Crystal; System; Functional; Remark; Result
amorphous InGaZnO₄ generated with a cooling rate of 270 K/ps; O atom (bonded to 2 In and 2 Zn at 1.94 to 2.59 Å), defect-free, melt-quenched sample 2; r²SCAN; "such values missed their lab check; a learned potential made the glass"; "electric quadrupole coupling constant C_Q of the O-17 nucleus 4.35 MHz; asymmetry ηQ of the quadrupole coupling tensor 0.39"
standard-density a-SiO₂ network prepared by the bond-switch technique; one Ne atom, most stable site in a single supercell, center 3.04 Å from the nearest unperturbed host atom, shortest guest–host distance d(Ne–O) = 3.05 Å, static; r2SCAN+rVV10; the glass is a bond-switching model; "QTAIM charge of Ne -0.01 e; max. glass-atom displacement 0.02 angstrom; strain energy E_strain of the host glass 0.00 eV"